Computed values

According to DFT-r2SCAN, HfZr3C4 [Pm-3m] has a cell volume per atom of 12.9 Å³ per atom.
At the DFT-r2SCAN level, the (111) surface of WTc2Si [Fm-3m] shows a surface energy of 2.97 J/m².
At the DD-RSH-CAM with spin-orbit coupling level, RbSbSe₂ [P-1] shows a calculated DD-RSH-CAM minimum direct gap minus fundamental gap of 0.10 eV.
Measurements on Al2Te3 (phase not stated) find a density of 4.5 g/cm³ (300 K) and a cohesive energy of 3.36 eV per atom (heats of formation). According to r2SCAN+rVV10, Al₂Te₃ [Cc] has a theoretical density of 4.57 g/cc, a ΔE vs. competing phases of -19 meV/atom and a cohesive energy per atom of 3.53 eV per atom.
According to DFT-r2SCAN, C in an interstitial position in WCo₇ [P-6m2] has an interstitial carbon binding energy of -0.83 eV, a volume occupied by a single inserted C atom of 8.6 Å3 and a net spin moment change of the simulation cell after inserting one carbon atom of 1.55 μ_B.
Measurements on CdSe (P63mc) find a band gap of 1.7 eV (300 K). According to DD-RSH-CAM, wurtzite CdSe [P63mc] has a bandgap calculated with the DD-RSH-CAM functional of 2.06 eV.
According to r2SCAN+U, LiAg₃Mn₂O₆ [C2/m] has a calculated VBM–CBM gap of 1.16 eV.
At the r2SCANh level, PbMg₄Ti₅O₁₆ [Cm] shows a cell volume per atom of 11.2 Å³ per atom.
At the the study of a defect (r2SCAN+rVV10, against HSE06's band edges) level, Bi on Se's site in Mg4Se3S [R3m] shows a defect formation energy at mid-gap under the most favorable growth conditions of 1.75 eV.
At the DFT (LDA) level, LaAg₂Bi₂ [Cmcm] (compare: mixture) shows a band gap calculated within the local density approximation of 0.00 eV.
At the r2SCAN+rVV10 level, TiNb₂C₂ [C2/c] shows a net spin moment of 0.00 μ_B/atom.
At the DFT-r2SCAN level, the (01-1) surface of Lu7Y8CuO16(O2)8 [P1] (remark: may be polar) shows a surface energy of 1.32 J/m².
At the DFT-r2SCAN level, CsBa2Ta3O10 [P4/mmm] shows a compression modulus of 98 GPa.
At the the study of a defect in DD-RSH-CAM (with r2SCAN+rVV10's lattice and size correction) level, Pb in an interstitial position in SnGe₇Te₈ [R3m] shows a donor ionisation energy E_C − E_D calculated with DD-RSH-CAM of 0.20 eV, a DD-RSH-CAM acceptor ionisation energy of the defect, measured from the valence band edge of 0.22 eV and a min(E_T − E_V, E_C − E_T) for the deepest defect level in DD-RSH-CAM of 0.20 eV.
According to r2SCAN+U, Cu₂Mn(AsO₄)₂ [P-1] has a shear modulus G of 39 GPa and an elastic modulus of 102 GPa.
According to DFT-HSE06, Pb(SCN)₂ [C2/c] has a calculated VBM–CBM gap of 3.40 eV.